According to r²SCAN, wurtzite AlN doped with 16.7% Sc on the cation sites (unstressed, disorder represented by a single Al40Sc8N48 quasirandom cell) (remark: the same calculation in r2SCAN+rVV10 missed its lab check) has an optical dielectric constant normal to the c-axis of 4.58 and an ε∞ (E ∥ c) of 4.79.
At the CCSD(T)//ωB97X-D3(BJ) level, gaseous MnF3 (name: manganese trifluoride) (remark: not checked against measurements; a large triples correction; spin-contaminated) shows a VIE of 12.67 eV.